Calculated properties

compound	case	theory	remark	result
bare W(110)	reaction SiH3(NiPr2) → SiH2(NiPr2)* + H* (SiH3(NiPr2) = (diisopropylamino)silane) at a full inhibitor layer of butanethiol (bound by BuSH → C4H9S* + ½ H2; 6.1 per nm²), 1.48 nm² cell, gas at 10 Pa	transition-state theory on r²SCAN+rVV10	not checked against measurements; from a constrained structure, not a true saddle; with estimated vibrations	Arrhenius activation energy for reaction from the adsorbed state (250 °C) 5.68 eV; log10 of the first-order pre-exponential factor for reaction of the adsorbed species in s⁻¹ at 250 °C 12.0; log10 k_fwd (k_fwd in s⁻¹, adsorbed reactant) at 250 °C -42.7; lg of the reactive collision probability at the surface at 250 °C -57.9
amorphous HfO2 with 6.7 OH per nm²	ZrCl4 adsorbed on a full inhibitor layer of butanethiol (bound by BuSH + OH* → C4H9S* + H2O; 3.3 per nm²), 1.19 nm² cell	r²SCAN+rVV10	not checked against measurements; includes a rearrangement of the surface; one patch of a glass that a learned potential made	molecular ΔE_ads (negative for binding) -1.57 eV
bare Cu(111)	reaction [C4H9S]* + AlHMe2 → Me* + [C4H9S]AlHMe (AlHMe2 = hydridodimethylaluminium) at a full inhibitor layer of butanethiol (bound by BuSH → C4H9S* + ½ H2; 6.1 per nm²), 1.48 nm² cell, gas at 10 Pa	transition-state theory on optB88-vdW//r²SCAN+rVV10	not checked against measurements; from a constrained structure, not a true saddle; the top may be a constrained point on the way into the layer; with estimated vibrations	Arrhenius activation energy for reaction from the adsorbed state (250 °C) 2.21 eV; log10 k_fwd (k_fwd in s⁻¹, adsorbed reactant) at 250 °C -8.6; lg of the reactive collision probability at the surface at 250 °C -21.4
bare (0001) face of ruthenium	reaction RuCpEt(CO)2 → Ru(C5H5)Et(CO)* + CO* (RuCpEt(CO)2 = dicarbonyl(cyclopentadienyl)(ethyl)ruthenium) at a full inhibitor layer of acetylacetone (enol) (bound by Hacac → C5H7O2* + ½ H2; 2.5 per nm²), less one molecule per cell,, at a gas pressure of 10 Pa, in a 1.57 nm² simulation cell	transition-state theory on r²SCAN+rVV10	not checked against measurements; from a constrained structure, not a true saddle; the top may be a constrained point on the way into the layer; with estimated vibrations	log10 k_fwd (k_fwd in s⁻¹, adsorbed reactant) at 250 °C 7.2
methylated amorphous SiO2 (a model of SiOCH), with 2.8 Si-CH3 and 1.4 OH per nm²	reaction Ru(acac)2(CO)2 → Ru(acac)2(CO)* + CO (Ru(acac)2(CO)2 = bis(acetylacetonato)dicarbonylruthenium) at a full inhibitor layer of acetic acid (bound by AcOH + OH* → C2H3O2* + H2O; 0.7 per nm²), 1.45 nm² cell	optB88-vdW//r²SCAN+rVV10	not checked against measurements; crowded by its periodic images; one patch of a glass that a learned potential made; the slab may have a lower form	activation barrier from the adsorbed state 2.18 eV
clean TiN(100) surface	reaction RuCpEt(CO)2 → Ru(C5H5)(CO)2* + Et* (RuCpEt(CO)2 = dicarbonyl(cyclopentadienyl)(ethyl)ruthenium) at a full inhibitor layer of acetic acid (bound by AcOH → C2H3O2* + ½ H2; 5.6 per nm²), less one molecule per cell,, slab cell with a surface area of 1.78 nm²	r²SCAN+rVV10	-	Ru–C distance between the reacting atoms in the transition state 3.02 Å; C–Ti distance between the reacting atoms in the transition state 3.88 Å